LDA gives the (11-20) surface of R8 Ge [R-3] (17.5 Å film, hydrogen-capped) a workfunction of 4.40 eV.